According to r2SCAN+rVV10, a shorted FeCAP made of (001)-oriented Pca21 Hf0.5Zr0.5O2 and Ti(0001) electrodes (8 cation planes thick, ordered alloy, hcp Ti strained to fit the film, abrupt single-domain model, polarization counted from cubic fluorite, polarized from bottom to top, with one O moved from the film's outermost layer into the electrode at the top interface, one per 79 Å², neutral cell, planes counted from the interface that the polarization points away from) (remark: not checked against measurements; the film became distorted at an interface) has a defect-induced band-edge shift in cation plane 7 (referenced to EF) of 0.28 eV and a defect-induced band-edge shift in cation plane 8 (referenced to EF) of 0.24 eV.

According to r2SCAN+rVV10, a zero-bias junction of FE Hf0.5Zr0.5O2(001) (Pca2_1) with Ti-terminated TiN(111) on both sides (8 cation planes thick, ordered alloy, rock-salt TiN strained to fit the film, abrupt single-domain model, polarization counted from cubic fluorite, polarized from bottom to top, with one O moved from the film's outermost layer into the electrode at the top interface, one per 79 Å², neutral cell, planes counted from the interface that the polarization points away from) (remark: not checked against measurements; an electrode reconstructed; the defect may be spread over several sites; the film became distorted at an interface) has a defect-induced band-edge shift in cation plane 7 (referenced to EF) of 0.35 eV and a defect-induced band-edge shift in cation plane 8 (referenced to EF) of 0.15 eV.

According to r2SCAN+rVV10, a wurtzite-type AlN(0001) layer contacted on both sides by grounded IrAl(110) electrodes (8 cation planes thick, CsCl-type IrAl strained to fit the film, abrupt single-domain model, polarized from bottom to top, with one N vacancy in the outermost layer at the top interface, one per 83 Å², neutral cell, planes counted from the interface that the polarization points away from) (remark: not checked against measurements; the electrode is strained by up to 5.8%) has a defect-induced band-edge shift in cation plane 7 (referenced to EF) of -0.17 eV and a defect-induced band-edge shift in cation plane 8 (referenced to EF) of -0.22 eV.